r2SCAN gives Ac₃AlO₆ in P2₁/c a magnetization M of 0.00 μB per atom. HSE06 predicts that Mg3Ga2Te4O18 in P321 has a theoretical minimum direct band gap of 4.02 eV and a theoretical band gap with SOC of 3.95 eV.